HSE06 on r²SCAN geometries predicts that an O atom (bonded to 1 In, 1 Ga and 2 Zn at 1.85 to 2.42 Å) in a-InGaZnO$_{4}$ at a low density of 4.75 g/cm³ (quenched structure 6, no defects) (remark: such values missed their lab check; a learned potential made the glass) has a quadrupole coupling C_Q of ¹⁷O of 2.70 MHz.